Computed values

We ran PBE on the (11$\bar{2}$0) surface of LiCuHBr (R3m) (7.5 Å film) and found that its film thickness (nucleus to nucleus) is 6.284 Å and its minimum atomic pair distance r$_{min}$ is 1.551 Å.
When the neutral lithium interstitial ($\mathrm{Li_{i}}$) in PbSb2O6-type SrSb$_2$O$_6$ (P$\bar{3}$1m) (27-atom cell, from the pure elements) is calculated with r2SCAN, the ΔE$_f$ is -0.37 eV.
When the (1 1 0) surface of Co$_2$Ag (I4/mmm) (7.5 Å film) is calculated with PBEsol, the mean density of states in a window of roughly ±0.2 eV centred on E$_F$ is 0.804 states/eV per atom, the spin polarization near E$_F$ is -65.02 % and the maximum atom-resolved spin moment is 1.779 Bohr magnetons.
We ran optB88-vdW on InGaS2 (R3m) and found that its calculated widest band gap in the vicinity of the Fermi level is 0.834 eV and its calculated HOMO-LUMO energy gap ΔE$_{HL}$ is 0.834 eV.
We ran r2SCAN on Na$_3$BSeS$_2$ (C2/c) and found that its ΔH$_f$ is -1.09 eV per atom.
We ran PBEsol on the (11$\bar{2}$0) surface of SiC (R$\bar{3}$m) (4.6 Å film) and found that its specific surface energy is 2.47 J/m2. Experiment gives SiC (hexagonal, P63mc) a mean surface energy of 3 J/m².
We ran r2SCAN on the (1 0 0) surface of ordered TiSi$_{0.5}$Ge$_{1.5}$ (C2) (6.5 Å film) and found that its E$_{vac}$ − E$_F$ is 4.32 eV.
We ran PBE on the (1 0 0) surface of LaSi$_2$NbO$_8$ (I$\bar{4}$m2) (3.4 Å film) and found that its ionization energy is 6.74 eV.
When the neutral hafnium vacancy ($\mathrm{V_{Hf}}$) (site 1 of 2) in ordered Hf$_{0.75}$Zr$_{0.25}$O$_2$ (Pmm2) (24-atom cell) is calculated with PBEsol, the maximum atom-resolved spin moment is 0.420 Bohr magnetons.
When Zn substituting for Fe in calcite-type FeBO3 (R-3c) (1 in 8) is calculated with PBE, the cell spin magnetic moment is 4 Bohr magnetons and the maximum atom-resolved spin moment is 3.733 Bohr magnetons.
When a nanosheet of P-Cu$_2$WS$_4$ (3 layers) is calculated with optB88-vdW, the calculated minimum vertical band gap is 1.554 eV.
We ran r²SCAN+rVV10 on MnNbBr6 (P-31m) (remark: doubtful) and found that its mean density of states in a window of roughly ±0.4 eV centred on E$_F$ is 0.165 states/eV per atom and its spin polarization near E$_F$ is -90.98 %.
We ran PBEsol on TiV$_3$Mn$_4$B$_4$ (Amm2) and found that its volume per atom is 9.5 Å^3/atom.
We ran LDA on Zr$_2$NbCN$_2$ (Imm2) and found that its mean density of states in a window of roughly ±0.2 eV centred on E$_F$ is 0.332 states/eV per atom.
When the neutral germanium vacancy ($\mathrm{V_{Ge}}$) (site 4 of 6) in SnSi$_5$Ge$_6$ (Cm) (36-atom cell, from the pure elements) is calculated with WC (remark: doubtful: it includes the strain energy of another functional's geometry), the ΔE$_f$ is 2.16 eV.
We ran PBEsol on a carbon dopant on a nitrogen site ($\mathrm{C_{N}}$) in rock-salt ZrN (6.25% C) and found that its mean density of states in a window of roughly ±0.4 eV centred on E$_F$ is 0.311 states/eV per atom.
When HfZrTa$_2$Nb$_2$N$_6$ (Cm) is calculated with PBE, the volume per atom is 11.1 Å^3/atom.
When a nanosheet of ordered Sn$_{0.5}$Ge$_{0.5}$Se$_2$ (P2/m) (1 layer) is calculated with vdW-DF-cx, the cleaving energy is 0.32 J/m2.
When YLuO$_3$ (R3c) is calculated with PBE (remark: doubtful: it includes the strain energy of another functional's geometry), the E$_{mix}$ (ref. Y$_2$O$_3$ and Lu$_2$O$_3$, both R$\bar{3}$c) is -2.583 meV atom⁻¹.
We ran LDA on Zr2O2TeS (P21) and found that its m$_h$* (harmonic average over directions) is 0.581 m_0 and its E$_{mix}$ (ref. ZrOS and ZrOTe, both P213) is 30.42 meV atom⁻¹.
When orthorhombic PdSi is calculated with PBE, the mean density of states in a window of roughly ±0.4 eV centred on E$_F$ is 0.280 states/eV per atom.
We ran LAK on ordered Si$_{0.5}$Ge$_{0.5}$ (R$\bar{3}$m) and found that its calculated widest band gap in the vicinity of the Fermi level is 0.998 eV and its calculated HOMO-LUMO energy gap ΔE$_{HL}$ is 0.998 eV. Experimentally, Si0.5Ge0.5 (alloy, amorphous) has an optical gap of 1.45 eV (film, hydrogenated a-Si,Ge:H, about 50 at.% Ge, glow discharge, Tauc plot).
When Ga$_2$AlP$_2$As (Cm) is calculated with PBEsol, the bulk modulus B is 80 GPa.
When the neutral sulfur vacancy ($\mathrm{V_{S}}$) in a sheet of HfS$_2$ (36-atom cell, Hf-rich) is calculated with SevenNet-0 (machine-learned potential), the ΔE$_f$ is -0.21 eV.
We ran PBEsol on CaMgTe$_2$ (P3m1) and found that its static relative permittivity is 7.5.
When V substituting for Ti in cubic SrTiO3 (Pm-3m) (25% V) is calculated with PBEsol, the a is 3.878 Å, the average distance from the dopant site to its 6 nearest neighbors is 1.908 Å and the relative change in volume per atom is -1.399 %.
When WGeSi (I4mm) is calculated with r2SCAN, the mean density of states in a window of roughly ±0.2 eV centred on E$_F$ is 0.109 states/eV per atom.
When the (11$\bar{2}$0) surface of AgAuIn$_2$O$_4$ (P$\bar{6}$m2) (6.6 Å film) is calculated with PBE+D3 (remark: doubtful: it includes the strain energy of another functional's geometry), the specific surface energy is 1.25 J/m2.
We ran PBEsol+D3(BJ) on a nanosheet of alpha-AgF$_2$ (1 layer) and found that its mean density of states in a window of roughly ±0.2 eV centred on E$_F$ is 0.843 states/eV per atom.
We ran r²SCAN+rVV10 on Ta$_2$ZnS$_4$ (P$\bar{3}$m1) (remark: doubtful) and found that its mean density of states in a window of roughly ±0.2 eV centred on E$_F$ is 0.117 states/eV per atom.
We ran vdW-DF-cx on the neutral germanium vacancy ($\mathrm{V_{Ge}}$) (site 1 of 3) in ordered Ge$_{0.375}$Si$_{0.625}$ (P3m1) (32-atom cell, Ge-rich) (remark: doubtful: it includes the strain energy of another functional's geometry) and found that its ΔE$_f$ is 3.01 eV.
When the (1 0 1) surface of HfWO$_4$ (P4/mmm) (5.7 Å film) is calculated with PBE (remark: doubtful: it includes the strain energy of another functional's geometry), the specific surface energy is 0.95 J/m2.